DFT results

Task: estimate the r2SCAN with semicore states result for a Zn atom (bonded to 4 O at 1.90 to 2.10 Å) in non-crystalline In–Ga–Zn oxide with [In]:[Ga]:[Zn] = 5:1:3 (defect-free, quenched sample 3) (remark: such values missed their lab check; a learned potential made the glass).
Answer: C_Q (e²qQ/h) of ⁶⁷Zn 24.6 MHz

Q: What does r2SCAN+rVV10 give for polar orthorhombic (Pca21) Hf0.5Zr0.5O2 with Gd on 12.5% of the cation sites and compensating vacancies on 3.12% of the O sites ((111) film at 0% biaxial strain, one quasi-random Hf14Zr14Gd4O62 cell)?
A: The average Born effective charge of Gd is 4.01 e, the average Born effective charge of Hf is 5.17 e, the average Born effective charge of Zr is 5.28 e and the average Born effective charge of O is -2.62 e.

Q: What does DFT-PBEsol give for rutile TiO2 ((001) film strained 50% of the way to the lattice of SnO2, space group I-4, the ideal rutile cell's axes a ≤ b) (remark: the same calculation in PBEsol on the r2SCAN+rVV10 structure missed its lab check)?
A: The optical relative permittivity parallel to a is 6.75, the ion-clamped dielectric constant along b is 6.75 and the high-frequency dielectric constant along c is 8.56.

Q: What does HSE06 on r2SCAN geometries give for a Ga atom (bonded to 5 O; 3.88 Å from the defect) at an O vacancy holding one H (charge -1; as H on metal; the missing O was bonded to 2 Ga and 1 Zn; nearest metals Ga at 1.2 Å, Ga at 1.8 Å, Zn at 2.5 Å, Ga at 3.3 Å and Ga at 3.3 Å) in amorphous Ga-Zn oxide (Ga:Zn = 5:1) (remark: such values missed their lab check; a learned potential made the glass; metals trap two of the electrons, and in HSE06 such forms are almost never as stable as charge +1)?
A: The gallium-71 quadrupolar coupling C_Q is 9.1 MHz.

Q: What does DFT-r2SCAN give for the Σ5 (110)/(7-10)[001] asymmetric tilt grain boundary in fcc Ir (remark: this method missed its lab check)?
A: The grain-boundary energy γ$_{GB}$ is 1.825 J/m^2 and the excess volume divided by interface area, δV is 0.43 Å.

Q: What does ωB97M-V//ωB97X-D3(BJ) give for gaseous GeI3 (name: triiodogermyl radical)?
A: The I 5p weight in the hole orbital created by vertical ionization is 56 %, the Ge 4p weight in the hole orbital created by vertical ionization is 24 %, the Ge 4s weight in the hole orbital created by vertical ionization is 17 % and the rms radius of the orbital vacated by ionization without geometry relaxation is 2.4 Å.

Q: What does DFT-r2SCAN give for interstitial nitrogen (N$_\text{i}$) in 4H-silicon carbide (net spin 1 μB at charge 0 and 0 μB at charge -1, in a metastable form at charge 0) (remark: this method missed its lab check)?
A: The (0/-1) defect level above the top of the valence band is 1.46 eV and the (0/-1) defect level below the bottom of the conduction band is 1.14 eV.

Task: estimate the r2SCAN ΔSCF result for Sn on Ga's site next to a vacancy of Ga in InGaZnO4 in P2/m (Ga and Zn ordered in rows, charge -2, atom: O with 2 Zn at 1.91 Å and 1 Sn at 1.98 Å, 2.0 Å from the defect) (remark: such values missed their lab check).
Answer: O 1s core-level shift relative to the same site in the perfect crystal -1.13 eV, O 1s core-level shift with respect to the site-averaged pristine bulk value -1.06 eV, initial-state component of the oxygen 1s XPS chemical shift, referenced to the same crystallographic site in the defect-free host -1.13 eV and final-state contribution to the O 1s core-level shift relative to the same site in the perfect crystal 0.00 eV